Computed values

O vacancy near the monoclinic-ZrO2(001)/amorphous-SiO2 interface, layer: amorphous SiO2, distance from interface 1: 4.9 Å, bonded atoms: 2 Si; HISS (remark: one site in one model; the same calculation in HSE06 missed its lab check); thermodynamic transition level ε(+2/0) referenced to the valence band maximum of monoclinic ZrO2: 2.24 eV